At the r2SCAN+rVV10 level, the reaction Sr-O + HF → Sr-F + H-O of one molecule with one Sr-O bond in vitreous SrTiO₃ (for cleavage of one typical Sr–O bond of length 2.59 Å, Sr center bound to 7 O, departing O bound to 1 Ti and 3 Sr, angles at O of 106°, 110° and 118° to the bond) (remark: this method missed its lab check on reaction energies; a learned potential made the glass; other bonds change too; the search is unsure in glasses with a metal; the molecule falls apart with no barrier; the attacked bond doesn't fully break) shows a ΔG of reaction at 25 °C, 1 bar per gas of -0.40 eV, a ΔG of reaction at 400 °C, 1 bar per gas of 0.16 eV and a ΔG of reaction at 900 °C, 1 bar per gas of 0.89 eV.
At the r2SCAN on r2SCAN+rVV10 geometries level, reacted EtSH (split into C2H5 (on Ta), S (on Ta) and H (on Ta)) on bare θ-TaN(0001), ending in Ta (coverage 1.12 per nm²) (remark: the surface is metastable, as it has a lower form; other products may be lower) shows a work function after adsorption of 4.30 eV.
At the r²SCAN level, an extra La atom in amorphous MgSiO3 (Fermi level at mid-gap) (remark: not checked against measurements; a learned potential made the glass) shows a minimum-energy charge state q of 3 e.
At the HSE06 on r2SCAN geometries level, an O atom (bonded to 1 In, 2 Ga and 1 Zn at 1.89 to 2.27 Å) in amorphous In-Ga-Zn oxide (In:Ga:Zn = 2:3:1) (defect-free, quenched sample 8) (remark: such values missed their lab check; a learned potential made the glass) shows a nuclear quadrupole coupling constant C_Q of ¹⁷O of 3.76 MHz.
At the RPBE level, the fcc-Al(111)/B20-CoSi(001) interface (bottom-to-top order, 15:5 surface-cell match, maximum strain 3%, 3° twist between close-packed rows of successive crystals) (remark: the same calculation in r2SCAN missed its lab check; an idealized interface) shows an adhesion work of CoSi atop Al of 1.89 J/m².
According to r2SCAN with half a core hole, an O atom (of a hydroxyl; neighbours Ga at 1.87 Å (which has 5 O), Zn at 2.05 Å (4 O); H at 1.022 Å; 1.02 Å from the defect) at interstitial H (charge +1; as a hydroxyl; nearest metals Ga at 2.4 Å, Ga at 2.5 Å, Zn at 2.6 Å, Zn at 2.7 Å and Ga at 2.9 Å) in amorphous indium gallium zinc oxide with an atomic ratio of In:Ga:Zn = 1:3:6 (broadened by 1 eV, energy scale aligned to the experimental peak of ZnO) (remark: such values missed their lab check; a learned potential made the glass) has an onset energy of the oxygen K-edge NEXAFS spectrum at the 0.25 Mb level of 533.27 eV, a normalized first moment of the O K-edge XAS spectrum over 528–548 eV of 540.51 eV, a photon energy of the 1st of 3 absorption maxima at the oxygen K edge of 534.9 eV, an absorption peak position E_peak at the O K edge (peak 2 of 3) of 536.8 eV and an oxygen K-edge NEXAFS peak position (3rd peak out of 3) of 541.8 eV.
At the HSE06 level, niobium incorporated on the boron sublattice in monoclinic Al₇BN₈ in Cm (alloy with ordered site occupancies) shows a shortest Nb–N separation, defect charge -1 of 2.16 angstrom and an off-center distance of the Nb dopant, charge state -1 of 0.32 angstrom.
At the PBE0-D3(BJ)//ωB97X-D3(BJ) level, the pre-reaction complex of the gas-phase protolysis W(NH₂)Br₄ + NH₃ → W(NH₂)₂Br₃ + HBr (calculated as a doublet) (remark: not checked against measurements; strong spin-orbit coupling is left out) shows an enthalpy change from the free reactants at 298 K of -102.3 kJ/mol.